Relaxed structures from a DFT study of interstitial Cu at the In core of the 30° Shockley partial in InP (F-43m)

They can include metastable forms and reference structures, such as a clean host or a free molecule. Learned potentials proposed many of the starting structures, and made any amorphous part.

The defect in the perfect supercell (CuIn288P288, charge +1), relaxed in r2SCAN:
577
Lattice="21.7031 -20.4618 0 21.7031 20.4618 0 0 0 16.707" pbc="T T T"
P 21.702 -17.903 0.001
In 24.113 -17.053 0.001
P 16.88 -14.491 0
P 24.111 -14.495 0.001
In 19.291 -13.639 0
In 26.52 -13.646 0.003
P 12.057 -11.082 0
P 19.29 -11.082 0
P 26.513 -11.086 0.002
In 14.468 -10.229 0
In 21.7 -10.23 0
In 28.916 -10.234 0.016
P 14.468 -7.672 0
P 21.702 -7.673 -0.001
In 9.646 -6.82 0
In 16.879 -6.82 0
In 24.11 -6.819 -0.001
In 31.347 -6.819 0.031
P 9.645 -4.262 0
P 16.88 -4.262 0
P 38.587 -4.257 0.005
In 4.824 -3.411 0
In 12.057 -3.411 0
In 19.291 -3.411 -0.001
In 33.756 -3.388 0.016
P 4.822 -0.853 0
P 12.057 -0.852 0
P 19.292 -0.853 0
P 33.76 -0.839 0.002
P 40.996 -0.849 0.001
In 0.003 0.002 0.001
In 7.234 -0.004 0.001
In 14.469 -0.003 0
In 21.703 -0.001 -0.001
In 28.935 0.004 -0.001
In 36.174 0.009 0.004
P 7.232 2.555 0.001
P 14.47 2.558 0.002
P 21.705 2.557 0
P 28.938 2.559 -0.001
P 36.172 2.563 0.001
In 9.643 3.401 0.003
In 16.885 3.4 0.003
In 24.116 3.41 0
In 31.348 3.415 0
In 38.584 3.415 0.001
P 9.642 5.963 0.005
P 16.89 5.96 0.009
P 24.117 5.968 0.001
P 31.349 5.971 0
In 12.055 6.797 0.02
In 19.302 6.814 0.004
In 26.529 6.822 0
In 33.761 6.824 0
P 12.065 9.36 0.032
P 19.304 9.373 0.01
P 26.528 9.379 0.001
In 14.47 10.231 -0.001
In 21.715 10.231 0.003
In 28.94 10.233 0
P 14.489 12.789 0.032
P 21.705 12.788 0.002
P 28.938 12.79 0
In 24.119 13.642 0.001
In 16.902 13.652 0.02
P 24.114 16.199 0
In 19.3 17.058 0.003
In 20.498 -17.05 2.089
P 20.496 -14.493 2.089
P 27.728 -14.496 2.09
In 15.675 -13.638 2.089
In 22.906 -13.641 2.089
P 15.674 -11.081 2.089
P 22.904 -11.084 2.089
P 30.139 -11.088 2.091
In 10.852 -10.229 2.089
In 18.084 -10.229 2.088
In 25.311 -10.231 2.091
P 10.851 -7.672 2.089
P 18.085 -7.672 2.088
P 25.323 -7.673 2.083
P 32.568 -7.682 2.093
In 13.262 -6.82 2.088
In 20.495 -6.82 2.087
In 27.732 -6.818 2.083
In 34.973 -6.809 2.111
P 6.028 -4.263 2.089
P 13.262 -4.262 2.088
P 20.497 -4.263 2.087
P 27.732 -4.262 2.083
P 34.969 -4.256 2.091
In 8.44 -3.412 2.089
In 15.674 -3.411 2.088
In 22.906 -3.409 2.087
In 30.141 -3.41 2.083
In 37.383 -3.401 2.094
P 1.206 -0.852 2.089
P 8.439 -0.853 2.089
P 15.674 -0.853 2.089
P 22.909 -0.853 2.087
P 30.145 -0.854 2.083
P 37.379 -0.847 2.09
In 3.618 -0.001 2.089
In 10.851 -0.005 2.089
In 18.087 -0.004 2.089
In 25.319 0.002 2.087
In 32.552 0.01 2.091
In 39.792 0.005 2.09
P 3.616 2.557 2.089
P 10.851 2.555 2.09
P 18.089 2.554 2.091
P 25.322 2.558 2.088
P 32.554 2.564 2.089
P 39.789 2.561 2.089
In 6.026 3.406 2.09
In 13.264 3.4 2.093
In 20.501 3.407 2.089
In 27.732 3.412 2.088
In 34.966 3.416 2.089
P 13.268 5.96 2.1
P 20.503 5.965 2.092
P 27.733 5.969 2.088
P 34.966 5.971 2.089
In 8.434 6.814 2.094
In 15.678 6.817 2.091
In 22.914 6.819 2.09
In 30.144 6.823 2.088
P 15.676 9.378 2.084
P 22.914 9.377 2.091
P 30.144 9.38 2.089
In 10.843 10.222 2.111
In 18.092 10.23 2.091
In 25.326 10.232 2.09
P 18.096 12.787 2.1
P 25.321 12.789 2.089
In 20.508 13.644 2.094
In 27.734 13.642 2.089
P 20.5 16.2 2.091
In 22.913 17.054 2.09
P 21.703 -17.903 4.177
In 24.113 -17.052 4.178
P 16.88 -14.492 4.177
P 24.112 -14.494 4.177
In 19.29 -13.639 4.177
In 26.521 -13.643 4.178
P 12.057 -11.081 4.177
P 19.289 -11.082 4.177
P 26.521 -11.085 4.176
In 14.468 -10.229 4.177
In 21.698 -10.23 4.177
In 28.928 -10.231 4.178
P 14.468 -7.672 4.177
P 21.704 -7.673 4.175
P 28.937 -7.674 4.171
In 9.646 -6.82 4.177
In 16.879 -6.82 4.177
In 24.114 -6.819 4.173
In 31.342 -6.815 4.175
P 9.645 -4.262 4.177
P 16.879 -4.262 4.177
P 24.115 -4.263 4.174
P 31.35 -4.261 4.171
P 38.587 -4.26 4.179
In 4.825 -3.41 4.178
In 12.057 -3.412 4.177
In 19.29 -3.412 4.176
In 26.523 -3.408 4.173
In 33.758 -3.4 4.178
P 4.823 -0.853 4.178
P 12.057 -0.853 4.178
P 19.293 -0.855 4.177
P 26.526 -0.852 4.174
P 40.996 -0.85 4.178
P 33.761 -0.847 4.176
In 0.002 0.002 4.178
In 7.234 -0.002 4.178
In 14.469 -0.005 4.178
In 21.703 -0.002 4.176
In 28.937 0.001 4.173
In 36.173 0.007 4.178
P 7.233 2.556 4.178
P 14.471 2.554 4.181
P 21.706 2.556 4.177
P 28.939 2.557 4.175
P 36.172 2.562 4.177
In 9.644 3.405 4.178
In 16.882 3.406 4.177
In 24.116 3.41 4.176
In 31.348 3.416 4.177
In 38.584 3.414 4.178
P 9.645 5.965 4.179
P 16.884 5.966 4.178
P 24.118 5.967 4.177
P 31.349 5.972 4.177
In 12.055 6.812 4.184
In 19.296 6.818 4.178
In 26.529 6.822 4.177
In 33.761 6.824 4.177
P 12.062 9.372 4.185
P 19.295 9.376 4.178
P 26.529 9.379 4.177
In 14.472 10.23 4.174
In 21.708 10.231 4.178
In 28.94 10.233 4.177
P 14.477 12.787 4.185
P 21.708 12.788 4.181
P 28.937 12.79 4.178
In 16.888 13.647 4.184
In 24.12 13.642 4.179
P 24.116 16.199 4.178
In 19.297 17.056 4.178
In 20.498 -17.05 6.266
P 20.496 -14.493 6.266
P 27.729 -14.495 6.265
In 15.674 -13.639 6.266
In 22.906 -13.641 6.266
P 15.673 -11.082 6.265
P 22.905 -11.084 6.264
P 30.14 -11.086 6.262
In 10.853 -10.229 6.266
In 18.084 -10.229 6.265
In 25.313 -10.231 6.263
In 32.546 -10.23 6.26
P 10.851 -7.672 6.266
P 18.085 -7.672 6.264
P 25.318 -7.673 6.262
P 32.555 -7.673 6.26
In 13.263 -6.82 6.266
In 20.496 -6.82 6.263
In 27.725 -6.817 6.258
In 34.963 -6.812 6.26
P 6.028 -4.263 6.266
P 13.262 -4.262 6.266
P 20.497 -4.263 6.264
P 27.73 -4.261 6.261
P 34.968 -4.258 6.262
In 8.44 -3.411 6.266
In 15.674 -3.411 6.266
In 22.907 -3.41 6.262
In 30.138 -3.405 6.258
In 37.38 -3.403 6.264
P 1.206 -0.852 6.266
P 8.44 -0.853 6.266
P 15.674 -0.852 6.268
P 22.91 -0.853 6.264
P 30.143 -0.85 6.262
P 37.379 -0.849 6.265
In 3.618 0 6.266
In 10.851 -0.003 6.266
In 18.087 -0.004 6.264
In 25.32 0.001 6.262
In 32.553 0.008 6.263
In 39.791 0.004 6.265
P 3.616 2.557 6.266
P 10.851 2.556 6.266
P 18.089 2.554 6.263
P 25.322 2.558 6.264
P 32.555 2.562 6.265
P 39.789 2.56 6.266
In 6.027 3.408 6.265
In 13.263 3.404 6.267
In 20.5 3.407 6.265
In 27.733 3.411 6.263
In 34.966 3.415 6.266
P 13.265 5.964 6.269
P 20.502 5.966 6.265
P 27.734 5.968 6.265
P 34.966 5.971 6.266
In 8.435 6.817 6.264
In 15.677 6.815 6.264
In 22.914 6.82 6.265
In 30.144 6.824 6.265
P 15.68 9.375 6.259
P 22.914 9.377 6.264
P 30.144 9.381 6.266
In 18.092 10.231 6.264
In 25.326 10.232 6.265
P 18.091 12.788 6.269
P 25.32 12.789 6.268
In 20.504 13.644 6.267
In 27.733 13.642 6.267
P 20.5 16.2 6.266
In 22.912 17.053 6.266
In 28.925 -10.229 8.343
P 28.933 -7.672 8.348
In 24.109 -6.819 8.349
In 31.337 -6.811 8.336
P 31.347 -4.258 8.348
In 26.521 -3.406 8.347
In 33.755 -3.398 8.342
In 28.935 0.005 8.349
P 16.888 5.96 8.347
P 12.058 9.375 8.344
P 19.303 9.375 8.347
In 14.463 10.236 8.331
P 14.473 12.79 8.344
P 21.703 -17.903 8.354
In 24.114 -17.052 8.354
P 16.88 -14.492 8.354
P 24.113 -14.494 8.354
In 19.29 -13.64 8.354
In 26.522 -13.643 8.352
P 12.057 -11.081 8.354
P 19.289 -11.083 8.353
P 26.52 -11.085 8.352
In 14.468 -10.229 8.354
In 21.699 -10.23 8.352
P 14.469 -7.672 8.354
P 21.701 -7.673 8.352
In 9.647 -6.82 8.354
In 16.88 -6.82 8.353
P 9.646 -4.262 8.354
P 16.88 -4.262 8.354
P 24.113 -4.263 8.351
P 38.585 -4.259 8.352
In 4.824 -3.41 8.354
In 12.057 -3.41 8.354
In 19.291 -3.411 8.352
P 4.822 -0.853 8.354
P 12.057 -0.851 8.355
P 19.293 -0.854 8.353
P 26.526 -0.851 8.351
P 40.995 -0.85 8.354
P 33.76 -0.845 8.352
In 0.002 0.002 8.354
In 7.234 -0.002 8.354
In 14.468 0 8.356
In 21.704 -0.001 8.352
In 36.173 0.006 8.352
P 7.233 2.557 8.354
P 14.469 2.561 8.358
P 21.706 2.556 8.353
P 28.938 2.56 8.352
P 36.172 2.561 8.354
In 9.643 3.405 8.352
In 16.884 3.401 8.351
In 24.117 3.41 8.352
In 31.348 3.416 8.352
In 38.584 3.413 8.354
P 9.644 5.966 8.352
P 24.118 5.967 8.353
P 31.349 5.971 8.354
In 12.052 6.814 8.35
In 19.3 6.815 8.353
In 26.529 6.821 8.353
In 33.761 6.824 8.354
P 26.528 9.378 8.354
In 21.714 10.231 8.352
In 28.94 10.233 8.354
P 21.701 12.788 8.358
P 28.938 12.79 8.355
In 16.885 13.649 8.35
In 24.116 13.642 8.356
P 24.114 16.199 8.355
In 19.296 17.056 8.352
In 20.497 -17.051 10.442
P 20.495 -14.494 10.442
P 27.729 -14.496 10.442
In 15.674 -13.638 10.442
In 22.906 -13.642 10.441
P 15.674 -11.082 10.442
P 22.904 -11.084 10.441
P 30.13 -11.087 10.434
In 10.852 -10.229 10.442
In 18.084 -10.23 10.442
In 25.311 -10.231 10.438
In 32.531 -10.236 10.405
P 10.852 -7.672 10.442
P 18.085 -7.672 10.442
P 25.315 -7.673 10.439
P 32.552 -7.671 10.436
In 13.263 -6.82 10.442
In 20.495 -6.82 10.441
In 27.719 -6.814 10.43
In 34.963 -6.795 10.405
P 6.029 -4.262 10.443
P 13.263 -4.262 10.442
P 20.497 -4.263 10.441
P 27.727 -4.259 10.437
P 34.965 -4.249 10.434
In 8.441 -3.41 10.442
In 15.674 -3.411 10.442
In 22.907 -3.41 10.439
In 30.133 -3.4 10.43
In 37.381 -3.402 10.436
P 1.205 -0.853 10.442
P 8.44 -0.851 10.442
P 15.675 -0.852 10.443
P 22.909 -0.853 10.441
P 30.142 -0.846 10.439
P 37.378 -0.849 10.442
In 3.617 -0.001 10.442
In 10.851 -0.001 10.443
In 18.087 -0.004 10.441
In 25.319 0.002 10.44
In 32.552 0.01 10.438
In 39.791 0.004 10.441
P 3.616 2.557 10.442
P 10.851 2.56 10.442
P 18.089 2.555 10.441
P 25.322 2.558 10.441
P 32.554 2.564 10.441
P 39.789 2.559 10.442
In 6.027 3.407 10.442
In 13.261 3.41 10.446
In 20.501 3.406 10.441
In 27.732 3.412 10.441
In 34.966 3.415 10.441
P 13.264 5.98 10.445
P 20.503 5.965 10.441
P 27.733 5.969 10.442
P 34.966 5.971 10.442
In 8.434 6.816 10.435
In 15.687 6.796 10.436
In 22.915 6.819 10.442
In 30.144 6.823 10.442
P 15.703 9.359 10.393
P 22.913 9.377 10.442
P 30.144 9.38 10.442
In 18.114 10.228 10.436
In 25.326 10.231 10.442
P 18.076 12.785 10.445
P 25.321 12.789 10.443
In 20.498 13.643 10.446
In 27.734 13.642 10.443
P 20.496 16.199 10.442
In 22.911 17.052 10.443
P 21.701 -17.906 12.53
In 24.112 -17.054 12.53
P 16.88 -14.492 12.53
P 24.111 -14.496 12.53
In 19.291 -13.64 12.53
In 26.52 -13.645 12.528
P 12.057 -11.081 12.531
P 19.29 -11.083 12.53
P 26.516 -11.086 12.527
In 14.468 -10.229 12.53
In 21.699 -10.23 12.53
In 28.918 -10.226 12.511
P 14.468 -7.672 12.53
P 21.702 -7.673 12.53
P 28.923 -7.671 12.523
In 9.647 -6.82 12.531
In 16.879 -6.82 12.53
In 24.11 -6.819 12.528
In 31.314 -6.796 12.508
P 9.646 -4.262 12.531
P 16.88 -4.262 12.53
P 24.113 -4.262 12.528
P 38.572 -4.267 12.531
P 31.343 -4.249 12.523
In 4.825 -3.409 12.531
In 12.057 -3.411 12.53
In 19.291 -3.411 12.529
In 26.52 -3.406 12.526
In 33.749 -3.393 12.511
P 4.824 -0.851 12.531
P 12.057 -0.851 12.531
P 19.293 -0.854 12.53
P 26.525 -0.85 12.528
P 40.991 -0.856 12.531
P 33.759 -0.842 12.528
In -0.001 -0.002 12.53
In 7.236 0.001 12.53
In 14.469 -0.002 12.53
In 21.703 -0.001 12.529
In 28.935 0.004 12.528
In 36.173 0.008 12.529
P 7.236 2.562 12.531
P 14.47 2.56 12.531
P 21.705 2.557 12.53
P 28.938 2.56 12.53
P 36.172 2.562 12.53
In 9.648 3.411 12.53
In 16.885 3.401 12.53
In 24.117 3.41 12.53
In 31.348 3.415 12.53
In 38.584 3.414 12.53
P 9.647 5.981 12.531
P 16.888 5.963 12.53
P 24.118 5.968 12.53
P 31.349 5.971 12.53
In 12.067 6.792 12.549
In 19.302 6.814 12.53
In 26.529 6.821 12.53
In 33.761 6.824 12.53
P 12.057 9.416 12.529
P 19.3 9.374 12.53
P 26.529 9.379 12.531
In 14.586 10.149 12.51
In 21.715 10.23 12.531
In 28.94 10.233 12.531
P 14.434 12.778 12.528
P 21.703 12.788 12.531
P 28.938 12.79 12.531
In 16.911 13.643 12.549
In 24.118 13.643 12.531
P 24.115 16.2 12.531
In 19.292 17.05 12.53
Cu 34.085 -8.755 13.091
In 20.499 -17.049 14.619
P 20.496 -14.492 14.619
P 27.721 -14.501 14.619
In 15.674 -13.639 14.619
In 22.907 -13.641 14.619
P 15.674 -11.082 14.619
P 22.906 -11.083 14.618
P 30.087 -11.102 14.616
In 10.852 -10.229 14.619
In 18.084 -10.23 14.618
In 25.313 -10.23 14.618
P 10.852 -7.672 14.619
P 18.085 -7.672 14.618
P 25.318 -7.673 14.617
P 32.57 -7.684 14.585
In 13.263 -6.82 14.619
In 20.495 -6.82 14.618
In 27.722 -6.814 14.615
P 6.029 -4.262 14.619
P 13.263 -4.262 14.619
P 20.497 -4.263 14.618
P 27.728 -4.26 14.616
P 34.966 -4.203 14.616
In 8.441 -3.41 14.619
In 15.674 -3.411 14.618
In 22.906 -3.409 14.617
In 30.134 -3.403 14.615
In 37.396 -3.389 14.625
P 1.204 -0.854 14.619
P 8.44 -0.851 14.619
P 15.675 -0.852 14.619
P 22.909 -0.852 14.618
P 30.143 -0.849 14.617
P 37.381 -0.839 14.619
In 3.616 -0.003 14.619
In 10.851 -0.002 14.619
In 18.087 -0.004 14.618
In 25.319 0.002 14.617
In 32.552 0.008 14.618
In 39.795 0.008 14.62
P 3.613 2.555 14.619
P 10.851 2.56 14.619
P 18.089 2.555 14.62
P 25.321 2.559 14.618
P 32.555 2.562 14.618
P 39.79 2.563 14.619
In 6.024 3.402 14.62
In 13.264 3.402 14.62
In 20.501 3.407 14.619
In 27.732 3.412 14.618
In 34.966 3.415 14.619
P 13.273 5.971 14.635
P 20.502 5.965 14.62
P 27.733 5.969 14.619
P 34.966 5.971 14.619
In 8.427 6.796 14.625
In 15.694 6.797 14.627
In 22.915 6.819 14.619
In 30.144 6.823 14.619
P 15.702 9.36 14.64
P 22.913 9.377 14.62
P 30.144 9.38 14.619
In 18.115 10.221 14.627
In 25.326 10.232 14.619
P 18.087 12.779 14.635
P 25.321 12.789 14.619
In 20.506 13.644 14.62
In 27.734 13.642 14.619
P 20.496 16.199 14.62
In 22.911 17.052 14.619
In 35.018 -6.72 14.708
In 10.775 10.149 14.708
P 28.944 -7.677 16.695
P 24.113 -4.262 16.705
P 31.355 -4.267 16.695
In 26.521 -3.406 16.705
P 26.526 -0.851 16.705
